Formula, Case, Functional, Remark, Result
the reaction Al(C2H5)Cl* → Al(C2H5)* + Cl* on Al/Ru-terminated RuAl(110), -, optB88-vdW//rev-vdW-DF2, the same calculation in rev-vdW-DF2 missed its lab check, reaction barrier measured from the adsorbed reactant 0.14 eV
CHC* → C2* + H* on Al/Cu-terminated η2-CuAl(001) (axes b < c < a), -, r2SCAN+rVV10//rev-vdW-DF2, the same calculation in rev-vdW-DF2 missed its lab check, reaction barrier measured from the adsorbed reactant 0.87 eV
fragmentation of surface-bound Co(CO)₄ into Co(CO)₃ and CO adsorbates on Si-terminated CoSi₂(111) after preadsorption of 8.1 × 10¹⁴ Cl atoms/cm², supercell area of 1.12 nm², rev-vdW-DF2, this method missed its lab check on clean surfaces' barriers; the surface itself rearranges, reaction barrier measured from the adsorbed reactant 1.20 eV; transition-state energy relative to the gas-phase reactant 0.86 eV
"Ni(PF₃)₄(ads) → Ni(PF₃)₃(ads) + PF₃(ads) on NiSi(010) (Ni–Si termination, axis order b < a < c)", -, RPBE//rev-vdW-DF2, "the surface itself rearranges; may include a sideways shift of the top layer, which this method favours; only an estimate, as no saddle converged", reaction barrier measured from the adsorbed reactant 2.23 eV